PBEsol gives an ordered Mg0.2Hg0.8Te(100) slab (I-4m2) (4.6 Å thick film) an electron affinity of 3.83 eV.
PET-OMat-S (machine-learned potential) predicts that a neutral H interstitial in InAlN2 (Pmn21) (32-atom cell, from the pure elements) has a formation energy of 1.02 eV.
AM05 gives a (10-10) thin film of Mg2 Pt1 Si1 (thickness: approx. 7 Å, indexing: ordered cell) a work function of 3.58 eV.
optB86b-vdW gives a two-dimensional crystal of Bi2 Ge1 Te4 (R-3m) (2-layer stack) a cleavage energy of 0.38 J/m2.